r2SCAN+rVV10 run on AgAl₅Te₈ (P-42m) finished: bulk elastic modulus = 35 GPa
r2SCAN+rVV10 run on Ag2TeS3 (Cc), (021) surface finished: specific surface energy = 0.40 J m⁻²
r2SCAN run on orthorhombic distrontium silicide finished: κ_lat along the a axis at 300 K from the phonon Boltzmann equation in r2SCAN = 1.39 W m-1 K-1, r2SCAN lattice thermal conductivity κ_L in the b direction at 300 K from the phonon Boltzmann equation = 1.65 W m-1 K-1, r2SCAN BTE lattice thermal conductivity along c at 300 K = 1.51 W m-1 K-1, Λ at κ_cum/κ_L = 0.5 (r2SCAN phonon BTE, 300 K) = 15.8 nm, isotope-pure κ_ph at T = 300 K, averaged over directions (BTE, r2SCAN) = 1.53 W m-1 K-1, 4ph scattering rate Γ_4ph normalised by the total rate for heat-carrying modes at 300 K (BTE with r2SCAN force constants) = 9.0 %
Meep, on r2SCAN run on Ag₆CuF₁₂ (R-3) finished: extinction ratio of the wire grid at 248 nm = 3.0 dB, transmittance of the wire-grid polariser at a wavelength of 248 nm = 63 %
HSE06 run on ordered BeGe₀.₅Si₀.₅P₂ (I-4) finished: net spin moment = 0.00 Bohr magnetons per atom
r2SCAN run on CuAlGeTe₄ (I-4) finished: κ_lat along the a axis at 300 K from the phonon Boltzmann equation in r2SCAN = 5.31 W m-1 K-1, r2SCAN lattice thermal conductivity κ_L in the b direction at 300 K from the phonon Boltzmann equation = 5.31 W m-1 K-1, r2SCAN BTE lattice thermal conductivity along c at 300 K = 5.14 W m-1 K-1, Λ at κ_cum/κ_L = 0.5 (r2SCAN phonon BTE, 300 K) = 89.3 nm, isotope-pure κ_ph at T = 300 K, averaged over directions (BTE, r2SCAN) = 5.37 W m-1 K-1, 4ph scattering rate Γ_4ph normalised by the total rate for heat-carrying modes at 300 K (BTE with r2SCAN force constants) = 8.3 %
r2SCAN+rVV10 run on Cu2ZnGeTe2S2 (Fmm2) finished: atomic volume = 22.3 Å^3/atom
DD-r2SCANH with spin-orbit coupling run on CuCdAlS₃ (C222₁) finished: calculated E_g = 2.74 eV
r2SCAN+U run on LaCrSbO6 (Cc) finished: net spin moment = 0.00 Bohr magnetons per atom
r2SCAN run on Ta₂NiAs (P2₁/m) finished: atomic volume = 15.1 Å^3/atom
HSE06 run on Ba₂Si₅N₈ (Pmn2₁) finished: calculated smallest direct gap = 4.13 eV; vs measured: optical gap = 4.0 eV (reflection spectrum)
r2SCAN+rVV10, calibrated run on BeSnSb₂ (I-42d), element: Sn finished: ¹¹⁹Sn Mössbauer isomer shift = 1.94 mm/s
r2SCAN+rVV10, with independent particles run on Sb₂SeCl (R-3m) finished: extinction coefficient k of the film at 193 nm = 1.84, film n at 193 nm = 0.79
r2SCAN+rVV10 run on InSbTe₂ (R3m) finished: minimum Grüneisen parameter of zone-center modes above 50 cm⁻¹ = -4.17, mode Grüneisen parameter γ_i for the highest zone-centre optical mode = 0.29, pressure derivative of the highest Raman-active phonon frequency = 1.76 cm⁻¹ per GPa, pressure coefficient of the highest zone-center phonon frequency = 1.76 cm⁻¹ per GPa, highest zone-centre vibrational wavenumber excluding the longitudinal-optical (LO) shift = 148 cm^-1, bulk modulus from hydrostatic compression = 25 GPa
perturbation theory (r2SCAN) run on Bi₂AlSe₄Br (C2/m) finished: ε_∞ (AMSET input) = 9.5
r2SCAN+rVV10 run on Ga₃Te₄ (P-43m) finished: volumetric mass density = 5.50 g/cm3, energy above the convex hull of competing phases = 105 meV per atom, cohesive energy E_c = 3.02 eV/atom, electronic density of states at the Fermi level N(E_F) = 0.44 per eV per atom